Task: estimate the HSE06 ΔSCF on r²SCAN geometries result for a Zn atom (neighbours O at 1.90, 1.91, 1.97 and 1.98 Å; nearest metal Zn at 2.91 Å) in amorphous InGaZnO4 of low density (4.75 g/cm³) (defect-free, quenched sample 4) (remark: not checked against measurements; a learned potential made the glass).
Answer: Zn 2p XPS binding energy shift vs. the mean over Zn atoms in the defect-free film -0.65 eV